First-principles data

Q: What does PBEsol give for Heusler HfPd₂Sn?
A: The calculated E_g is 0.00 eV.

Q: What does HSE06 give for As₂O₁₀Ti₂Zn [P2₁/c]?
A: The calculated E_g is 4.93 eV.

Task: estimate the r2SCAN result for ordered Hf₂.₅Zr₁.₅N [Ibam].
Answer: calculated E_g 0.00 eV

Task: estimate the r2SCAN result for Tc9Al8Ge10 [Pmm2].
Answer: calculated E_g 0.00 eV

Q: What does HSE06 give for Be₄PoSe₃ [Pmm2]?
A: The calculated E_g is 1.89 eV.

Task: estimate the HSE06 result for Mn₃N₄V [Pm-3m].
Answer: calculated E_g 0.00 eV

Task: estimate the HSE06 result for Li2TiBr2Cl4 [P42/mnm].
Answer: calculated E_g 2.72 eV

Task: estimate the r2SCAN result for AuHf₁₅NbO₄₈Ti₇ [Cmm2].
Answer: calculated E_g 1.03 eV

Task: estimate the r2SCAN result for Zn₄Zr₅ [Im-3m].
Answer: calculated E_g 0.00 eV

Q: What does HSE06 with spin-orbit coupling give for O₅PaV [Pnma]?
A: The calculated E_g is 4.29 eV.

Task: estimate the r2SCAN result for MnN₃U₂ [Immm].
Answer: calculated E_g 0.00 eV

Q: What does HSE06 give for Cu₂HgSSe₃Si [Cm]?
A: The calculated E_g is 1.11 eV.

Task: estimate the r2SCAN result for LaSc2O4 [Cmcm].
Answer: calculated E_g 0.00 eV

Task: estimate the r²SCANh result for Rb32AcTi7O31F [P1].
Answer: calculated E_g 3.56 eV

Task: estimate the HSE06 result for GeH₂Si₄ [P-3m1].
Answer: calculated E_g 1.39 eV

Task: estimate the HSE06 result for NaTlBi2Ti2O8 [P21].
Answer: calculated E_g 3.21 eV

Task: estimate the r2SCAN result for Ag₂BInSe₄ [I-4].
Answer: calculated E_g 0.94 eV

Task: estimate the r²SCAN+rVV10 result for TiVTe2 [P-3m1].
Answer: calculated E_g 0.39 eV

Q: What does vdW-DF3-opt2 give for BiGaO₃ [R-3]?
A: The calculated E_g is 2.86 eV.

Task: estimate the HSE06 result for B₂LiO₆Ta [R-3].
Answer: calculated E_g 5.75 eV

Task: estimate the HSE06 result for MgGaS2Cl [R3m].
Answer: calculated E_g 2.94 eV

Task: estimate the HSE06 result for Al₂As₄SiZn [I-4].
Answer: calculated E_g 1.82 eV

Q: What does HSE06 give for VS [P63/mmc]?
A: The calculated E_g is 2.63 eV.

Q: What does r2SCAN give for Co₃Th [Pnma]?
A: The calculated E_g is 0.00 eV.